ScHfIrPtSb2 (R3m)
functional: r2SCAN+rVV10
formation energy from the elements: -1.1 eV atom⁻¹

V3Si2O8 (Pc, #7)
functional: r2SCAN+U
formation energy from the elements: -2.7 eV atom⁻¹

RbGeH3 (germylrubidium) (R3m, #160)
functional: r2SCAN+rVV10
formation energy from the elements: -0.2 eV atom⁻¹

L10 MnIr (P4/mmm)
functional: DFT-r2SCAN
formation energy from the elements: -0.5 eV atom⁻¹